{"formula": "transition state for C diffusion into Ni/Si-terminated NiSi(010)", "case": "axes b < a < c, 1.7 C atoms/nm², between its most stable site up to 2.15 Å deep and that 2.15 to 4.3 Å deep", "xc": "rev-vdW-DF2", "remark": "the saddle leads to a state with a displaced host atom", "maximum host-atom displacement [Å]": 1.52, "strain energy in the host matrix [eV]": 1.79}